At the rev-vdW-DF2//r2SCAN+rVV10 level, the removal of one surface atom as SiF4(g) on Si(110)-H surface (one H on each top Si atom) at an adsorbed HF coverage of 3.2 per nm² (1.25 nm² cell) (remark: not checked against measurements; a rebuilt layer, which a real surface needn't reach; an upper bound) shows a lowest removal energy found among the sites, with any ligands supplied by the surface of 1.16 eV.